HISS gives zirconium on the silicon site near the interface of o-Hf0.5Zr0.5O2(100) on a-SiO2 (d = 1.1 Å from interface 1 into a-SiO2, local coordination 4 × O) (remark: one site in one model; involves a charge at which the stack's own anions bond to each other; the same calculation in HSE06 missed its lab check) an effective correlation energy U_eff at charge state +1 of -1.12 eV.

HISS gives a Ge vacancy near the interface of SiO2 on Si0.75Ge0.25(001) strained to Si (4.7 Å into the Si0.75Ge0.25 from interface 2, at a site bonded to 1 Ge + 3 Si) (remark: one site in one model; a nearby site is lower; a lower state of another sort isn't counted; the same calculation in HSE06 missed its lab check) an effective correlation energy U_eff at charge state +1 of 0.52 eV.

HISS predicts that a Si vacancy near the interface of nitrided SiO2 on the polar faces of 4H-SiC (0.6 Å into the 4H-SiC from interface 1, the Si face, (0001), of 4H-SiC against nitrided SiO2, at a site bonded to 3 C + 1 N) (remark: one site in one model; a broken-symmetry spin state; the same calculation in HSE06 missed its lab check) has an effective correlation energy U_eff at charge state -2 of 0.81 eV.

HISS predicts that the oxygen interstitial (O_i) in the vicinity of the Si(001)–SiO2 interface (structural model 2) (depth 5.7 Å in amorphous SiO2 measured from interface 2, bonds to 1 O and 1 Si in the 0 charge state and to 2 Si in the -2 state) (remark: one site in one model; the same calculation in HSE06 missed its lab check) has an effective correlation energy U_eff at charge state -1 of -0.48 eV.